[PBEsol] Mn4Se3Te, ultrathin sheet, uniaxial strain of +1.5% parallel to the shortest primitive vector, no Poisson relaxation: average nearest-neighbor distance = 2.363 Å, z_max − z_min of the atomic positions = 3.298 Å, shortest Se–neighbor distance in the first coordination shell = 2.334 Å, d_max from Se to its first coordination shell = 2.370 Å
[PBEsol] RhAl (R-3m), on the lattice of CoAl: average nearest-neighbor distance = 2.465 Å, average of the 12 shortest interatomic distances from the Rh site = 2.573 Å
[PBE] Co2NiSi6 (I4/mmm), (110) plane strained biaxially by +1.6%, remaining dimensions unchanged: average nearest-neighbor distance = 2.342 Å, shortest Co–neighbor distance in the first coordination shell = 2.329 Å, d_max from Co to its first coordination shell = 2.364 Å
[PBEsol] YScGa2N4 (P4/mmm), on the lattice of YScAl2N4: average nearest-neighbor distance = 2.150 Å, average of the 6 shortest interatomic distances from the Ga site = 2.222 Å
[LDA] MnIn2TiO6 (P-6m2), on the lattice of CoIn2TiO6: average nearest-neighbor distance = 1.958 Å, average of the 5 shortest interatomic distances from the Mn site = 1.903 Å
[PBE] AuC2CoSe2 (Pc), (001) plane strained biaxially by -1.5%, remaining dimensions unchanged: average nearest-neighbor distance = 1.989 Å, shortest C–neighbor distance in the first coordination shell = 1.931 Å, d_max from C to its first coordination shell = 2.202 Å
[PBEsol] In5N2P3 (Imm2), -2.25% uniaxial strain along [100], other dimensions held: average nearest-neighbor distance = 2.299 Å, shortest P–neighbor distance in the first coordination shell = 2.478 Å, d_max from P to its first coordination shell = 2.540 Å
[PBE] AsBaBrPb (Pmm2), lattice parameters set to BaPbAsI values: average nearest-neighbor distance = 2.981 Å, average of the 4 shortest interatomic distances from the Br site = 3.491 Å
[r²SCAN] Ti3CrCN3 (Cm), -3% uniaxial strain along [001], other dimensions held: average nearest-neighbor distance = 2.049 Å, shortest Ti–neighbor distance in the first coordination shell = 2.030 Å, d_max from Ti to its first coordination shell = 2.160 Å
[PBE] HfTiSe2Te2, sheet: average nearest-neighbor distance = 2.680 Å, z_max − z_min of the atomic positions = 3.727 Å, a-axis lattice constant = 3.726 Å, unit-cell edge length b = 6.512 Å, average of the 6 shortest interatomic distances from the Ti site = 2.670 Å
[PBEsol] PW (I41md), uniaxially strained by +3% along [100], zero transverse strain: average nearest-neighbor distance = 2.476 Å, shortest W–neighbor distance in the first coordination shell = 2.474 Å, d_max from W to its first coordination shell = 2.485 Å
[PBE] B5N4P (R3m), -4.5% biaxial strain in the (0001) plane, other dimensions held: average nearest-neighbor distance = 1.569 Å, shortest N–neighbor distance in the first coordination shell = 1.514 Å, d_max from N to its first coordination shell = 1.564 Å
[r²SCAN] HfO6Pb2Zr (Fm-3m), lattice parameters set to Pb2HfTiO6 values: average nearest-neighbor distance = 2.174 Å, average of the 6 shortest interatomic distances from the Zr site = 2.023 Å
[PBEsol] GeNi3PtSi3 (Pm), (001) plane strained biaxially by +2%, remaining dimensions unchanged: average nearest-neighbor distance = 2.345 Å, shortest Ni–neighbor distance in the first coordination shell = 2.267 Å, d_max from Ni to its first coordination shell = 2.842 Å
[PBE] AsIn3P2 (Imm2), uniaxially strained by +4.5% along [100], zero transverse strain: average nearest-neighbor distance = 2.619 Å, shortest P–neighbor distance in the first coordination shell = 2.604 Å, d_max from P to its first coordination shell = 2.653 Å
[PBE] HfS2Se2V, ultrathin sheet, biaxial strain ε∥ = +0.5%: average nearest-neighbor distance = 2.486 Å, z_max − z_min of the atomic positions = 3.302 Å, shortest V–neighbor distance in the first coordination shell = 2.416 Å
[PBE] orthorhombic GeNi, (001) plane strained biaxially by +1.5%, remaining dimensions unchanged: average nearest-neighbor distance = 2.372 Å, shortest Ni–neighbor distance in the first coordination shell = 2.372 Å, d_max from Ni to its first coordination shell = 2.850 Å
[LDA] In2Al2N3P (Pmm2), on the lattice of Ga2Al2N3P: average nearest-neighbor distance = 1.940 Å, average of the 4 shortest interatomic distances from the In site = 2.125 Å
[PBE] orthorhombic-I O2Zr, lattice parameters set to TiO2 values: average nearest-neighbor distance = 2.047 Å, average of the 6 shortest interatomic distances from the Zr site = 2.135 Å
[PBEsol] GeMgO3Zn (P3m1), lattice parameters set to MgCdZnO3 values: average nearest-neighbor distance = 2.012 Å, average of the 4 shortest interatomic distances from the Ge site = 2.201 Å
[PBE] MgCr6Al2GaAs3 (P-6m2), +1% biaxial strain in the (0001) plane, other dimensions held: average nearest-neighbor distance = 2.568 Å, shortest Mg–neighbor distance in the first coordination shell = 2.826 Å, d_max from Mg to its first coordination shell = 3.280 Å
[PBE+D3(BJ)] MoReSe8W2 (Pm), uniaxially strained by +2.4% along [100], zero transverse strain: average nearest-neighbor distance = 2.537 Å, shortest Mo–neighbor distance in the first coordination shell = 2.493 Å, d_max from Mo to its first coordination shell = 2.862 Å
[rev-vdW-DF2] PtSTe (P3m1), on the lattice of SnSTe: average nearest-neighbor distance = 2.589 Å, average of the 6 shortest interatomic distances from the Pt site = 2.590 Å
[PBEsol] CN2NbW2 (C2), [100]–[010] shear strain: +0.75%: average nearest-neighbor distance = 2.179 Å, shortest C–neighbor distance in the first coordination shell = 2.174 Å, d_max from C to its first coordination shell = 2.207 Å